DFT results

1. Cu<sub>2</sub>Pd<sub>8</sub>Sc [#12]: r²SCAN average Bader charge of Sc 1.67 e, average Bader charge of Pd -0.27 e, average Bader charge of Cu 0.26 e